Computed values

Formula & Case & Method & Remark & Binding energy (positive if bound) relative to interstitial F 5.2 Å into the amorphous HfO2 (Fermi level at the CBM of amorphous HfO2) [eV] \\
\hline
O vacancy with added F near the amorphous HfO$_{2}$/amorphous Al$_{2}$O$_{3}$ interface & 5.5 Å from interface 1 on the amorphous HfO$_{2}$ side & HSE06 & one site in one model; includes a wider rearrangement of the stack; not checked against measurements & -1.23 \\